First-principles data

[r²SCAN] amorphous In-Zn-O with In:Zn = 1:2, O atom (bonded to 4 In; 3.32 Å from the defect) at an O vacancy (charge +2; the missing O was bonded to 3 In and 1 Zn; nearest metals In at 2.3 Å, Zn at 2.5 Å, In at 2.7 Å, In at 3.2 Å and In at 3.3 Å) (remark: such values missed their lab check; a learned potential made the glass): C_Q(¹⁷O) = 4.00 MHz, asymmetry η_Q of the quadrupole coupling tensor = 0.51
[rev-vdW-DF2] cleavage of hydrogen from surface-bound CH3N(CH3)CH2CHN(CH2)CH3, with CH3N(CH3)CH2CN(CH2)CH3 and H both staying adsorbed, on NiSi2(111) terminated by silicon: transition-state C–H bond length for the bond being broken = 1.61 Å, modulus of the imaginary harmonic frequency of the transition structure on a rigid slab = 678 cm-1, net Bader charge of the adsorbate at the transition state = -1.15 e, ZPE correction to the forward barrier = -0.10 eV
[HSE06 on r²SCAN geometries] amorphous 2:1:1 indium-gallium-zinc oxide, O atom (bonded to 1 In and 3 Zn at 2.00 to 2.11 Å), defect-free, quenched sample 3 (remark: such values missed their lab check; a learned potential made the glass; the sign means little, as η is near 1): C_Q(¹⁷O) = 2.72 MHz
[rev-vdW-DF2] BN adsorbate on RuAl(100), Al-terminated: closest B(ads)–Al(surf) contact = 2.10 Å, closest B(ads)–Ru(surf) contact = 2.46 Å, closest N(ads)–Al(surf) contact = 1.93 Å, boron–nitrogen bond length in the adsorbate = 1.35 Å
[harmonic transition-state theory on optB88-vdW//rev-vdW-DF2] dissociation of adsorbed SiH2I into adsorbed SiH2 and an adsorbed I atom on Ni-terminated δ-Ni2Si(100) (axes b < a < c) (remark: the same calculation in rev-vdW-DF2 missed its lab check on barriers): log10 of the backward rate constant in site⁻¹ s⁻¹ at 300 °C and unit coverages = 7.8
[HSE06] polar orthorhombic (Pca21) Hf0.5Zr0.5O2 with Al on 6.25% of the cation sites and compensating vacancies on 1.56% of the O sites, stress-free, one quasi-random Hf15Zr15Al2O63 cell, single domain, axis 1 the long one and 3 along the polarization as counted from fluorite (remark: not checked against measurements): piezoelectric coefficient d33 = -1.1 pm/V, piezoelectric coefficient d31 = -5.1 pm/V, piezoelectric coefficient d32 = -2.0 pm/V, piezoelectric coefficient d15 = -5.3 pm/V, piezoelectric coefficient d24 = 11.4 pm/V, thin-film piezoelectric coefficient d33,f along c, substrate-clamped = -2.89 pm/V
[CCSD(T)//ωB97X-D3(BJ)] gas-phase dissociation BCl2(OiPr) → BCl(OiPr) + Cl (remark: not checked against measurements): bond dissociation energy (BDE) at 0 K = 5.12 eV
[r²SCAN+rVV10] amorphous InGaZnO4 with 6.9 OH per nm², etch step *Ga + *OH + HF(g) + H2O(g) → *Ga-F + H2O(g) + H2O(g) (HF turning OH into H2O, with H2O as the proton's relay, with its F going to Ga), 1.16 nm² cell (remark: not checked against measurements; no saddle was found; one patch of a glass that a learned potential made; the barrier from the intact adsorbed state is unknown; the surface is metastable, as it has a lower form): ΔE‡ relative to the initial state = 0.00 eV, overall activation barrier including product desorption (maximum energy increase from any state to a subsequent one) = 1.52 eV
[transition-state theory on r²SCAN+rVV10] a-Si3N4 slab terminated by NH2 (4.3 nm⁻²) and NH (4.3 nm⁻²), tetrakis(dimethylamido)hafnium adsorbed on a full inhibitor layer of 2,2,6,6-tetramethyl-3,5-heptanedione (enol) (bound by Hthd + NH2* → C11H19O2* + NH3; 1.7 per nm²), less one molecule per cell,, 1.16 nm² cell (remark: not checked against measurements; one patch of a glass that a learned potential made; the reference layer relaxed to a lower form; the slab has a lower form; with estimated vibrations): Arrhenius activation energy of molecular desorption at 250 °C = 0.94 eV, log10 of the pre-exponential factor for molecular desorption in s⁻¹ at 250 °C = 19.1, base-10 logarithm of the rate constant for desorption of the intact molecule in s⁻¹ at 150 °C = 7.9, base-10 logarithm of the rate constant for desorption of the intact molecule in s⁻¹ at 250 °C = 10.1, base-10 logarithm of the rate constant for desorption of the intact molecule in s⁻¹ at 350 °C = 11.5
[HSE06+rVV10 on r²SCAN+rVV10 geometries] Sb adatom on suspended single-layer 1H-MoS2 with a single Re_Mo substitution (remark: the same calculation in r2SCAN+rVV10 missed its lab check; may not be converged): E_TS − E_free atom for penetration through the sheet = 4.19 eV, transition-state energy for passing through the sheet, relative to an adatom on the pristine sheet = 4.49 eV
[RPBE//r²SCAN+rVV10] bare (100) face of TiN, TiI4 adsorbed, 1.16 nm² cell (remark: not checked against measurements): energy change on adsorption of the intact molecule (negative if bound) = -1.82 eV
[scalar-relativistic r²SCAN] pair of neutral C and Mn atoms in vacuum, lowest electronic state found: E_HOMO at R = 0.1 Å = -3.55 eV, E_HOMO at R = 0.125 Å = -3.34 eV, E_HOMO at R = 0.15 Å = -3.20 eV, E_HOMO at R = 0.2 Å = -3.05 eV, E_HOMO at R = 0.25 Å = -2.96 eV, E_HOMO at R = 0.3 Å = -2.92 eV
[ωB97X-D3(BJ)] gaseous TaCl2Br2⁺, singlet, cation of: dibromodichlorotantalum: Ta–Cl distance (center to ligand) = 2.204 Å, Ta–Br distance (center to ligand) = 2.342 Å, θ(Br–Ta–Br) = 109 deg, smallest Br–Ta–Cl bond angle = 109 deg, widest Br–Ta–Cl angle = 110 deg, θ(Cl–Ta–Cl) = 110 deg
[r²SCAN+rVV10] hydroxylated monoclinic HfO2(-111), OH_t = 2.3 nm⁻² and OH_br = 2.3 nm⁻² (t = terminal, br = bridging), etch step *Hf + *OH + HCl(g) → *Hf-Cl + H2O(g) (HCl turning OH into H2O), 1.31 nm² cell (remark: not checked against measurements; a barrierless path may exist; a lower path may exist; other bonds change too): reverse reaction barrier with the products still adsorbed = 0.86 eV
[HSE06 on r²SCAN+rVV10 geometries] layered hexagonal (held flat) GaN with Y on 41.7% of the cation sites, stress-free, one quasi-random Ga28Y20N48 cell (remark: not checked against measurements): energy above the wurtzite phase = 181.3 meV per formula unit
[r²SCAN+rVV10] amorphous Si44O66 (SiOₓ, x = 1.5), reaction Si-Si + NH3 → Si-NH2 + H-Si of one molecule with one Si-Si bond, at one 2.42 Å bond picked for a low transition state, with the attacked Si bonded to 2 O and 2 Si, and the leaving Si to 2 O and 2 Si at angles of 102°, 111° and 117° to the bond (remark: barely checked against measurements; the glass is a bond-switching model; probably about 0.2 eV too low, to judge by coupled cluster on molecules): transition state energy E_TS (referenced to the free gas and pristine glass) = 0.92 eV, activation energy relative to the molecule's lowest-energy state next to the bond = 1.19 eV
[rev-vdW-DF2//r²SCAN+rVV10] fluorinated (111) surface of cubic bixbyite In2O3, 3.4 F atoms/nm², reaction In(hfac)2* + F* + Hhfac(g) → In(hfac)3* + HF(g) at a top In atom (originally bonded to 3 O and 3 F), 1.78 nm² cell (remark: not checked against measurements; a state may be metastable): reaction energy ΔE for taking up the ligand = 1.01 eV
[r²SCAN] amorphous In-Ga-Zn oxide (In:Ga:Zn = 3:1:1), O atom (bonded to 3 In and 1 Zn; 2.77 Å from the defect) at an O vacancy holding two H (charge 0; as two H on metals; the missing O was bonded to 2 In and 2 Zn; nearest metals Zn at 1.9 Å, In at 2.2 Å, Zn at 2.5 Å, In at 2.5 Å and Zn at 3.0 Å) (remark: not checked against measurements; a learned potential made the glass; with the core hole its sign may differ): O 1s binding energy shift without final-state effects, relative to the O average in the defect-free film = 0.22 eV, ΔE_B(O 1s, initial state) with respect to the same site in the defect-free cell = 0.10 eV
[PBEsol] 180° domain boundary on (11-20) in wurtzite MgTe, the armchair inversion boundary (remark: not checked against measurements): DW energy = 75.9 mJ/m², DW migration barrier (whole wall, one step) = 78.9 mJ/m², polarisation difference between the two domains separated by the wall = 87.2 μC cm⁻²
[r²SCAN] amorphous 2:1:3 indium-gallium-zinc oxide, Zn atom (bonded to 4 O; to 5 O without the defect; 3.13 Å from the defect) at an O vacancy holding one H (charge -1; as H on metal; the missing O was bonded to 1 In and 2 Zn; nearest metals Zn at 1.9 Å, Zn at 2.2 Å, In at 2.4 Å, In at 2.8 Å and Zn at 3.1 Å) (remark: such values missed their lab check; a learned potential made the glass; it may ionize in a larger cell; metals trap two of the electrons, and in HSE06 such forms are almost never as stable as charge +1): ⁶⁷Zn quadrupole coupling constant (C_Q) = -19.6 MHz, asymmetry η_Q of the quadrupole coupling tensor = 0.83
[transition-state theory on optB88-vdW//r²SCAN+rVV10] Mo (110), bare, reaction MoCp2H2 → MoH(C5H5)2* + H* (MoCp2H2 = bis(cyclopentadienyl)dihydridomolybdenum) at a full inhibitor layer of acetylacetone (enol) (bound by Hacac → C5H7O2* + ½ H2; 3.3 per nm²), 1.54 nm² cell, gas at 10 Pa (remark: not checked against measurements; a structure isn't fully relaxed; from a constrained structure, not a true saddle; the final products' energy is unknown; the top may be a constrained point on the way into the layer; with estimated vibrations): log₁₀ of the net reaction rate per surface site (s⁻¹) at 150 °C, side reactions ignored = -61.5, log₁₀ of the net reaction rate per surface site (s⁻¹) at 250 °C, side reactions ignored = -50.0, log₁₀ of the net reaction rate per surface site (s⁻¹) at 350 °C, side reactions ignored = -42.2
[rev-vdW-DF2] OH(ads) on W(110), 1.14 nm² cell: surface work function at 12.3 adsorbates/nm² = 3.64 eV, mean net charge per adsorbate from Bader analysis, coverage 12.3 per nm² = -0.60 e, surface work function at 14.1 adsorbates/nm² = 3.56 eV, mean net charge per adsorbate from Bader analysis, coverage 14.1 per nm² = -0.59 e, surface work function at 14.9 adsorbates/nm² = 3.68 eV, mean net charge per adsorbate from Bader analysis, coverage 14.9 per nm² = -0.58 e
[PBE0-D3(BJ)] gaseous HfF4(py), py: pyridine: shortest Hf-F bond in the coordination sphere of the central atom = 1.904 Å, d_max(Hf-F), center to ligand = 1.915 Å, central-atom-to-ligand Hf-N distance = 2.411 Å, intrinsic atomic orbital partial charge on the central hafnium = 1.90 e, Bader charge of the central Hf atom = 2.82 e
[HSE06-D3(BJ)//r²SCAN+rVV10] a-SiO2 surface at a coverage of 4.1 F nm⁻², etch step (*O)SiF3 + CF2(g) → SiF3-CF2-*O (CF2 inserting into the Si-O back bond; once the site has reacted with 1 HF), at a site with one Si that starts bonded to F at 1.56, F at 1.57, F at 1.57 and O at 1.61 Å, whose 1.61 Å bond breaks, 1.45 nm² cell (remark: one edge is a state of the slab's back; one patch of a glass that a learned potential made; one site of one small amorphous model; the surface is metastable, as it has a lower form): calculated electronic band gap of the thin slab prior to the step, with surface states included = 7.62 eV, slab HOMO energy vs. vacuum before the reaction step = -9.85 eV, pre-reaction lowest unoccupied energy level of the slab with respect to vacuum = -2.23 eV, calculated thin-slab energy gap at the reaction saddle point, taking surface states into account = 6.31 eV, calculated HOMO–LUMO gap of the thin slab with the reaction products adsorbed, including surface states = 7.65 eV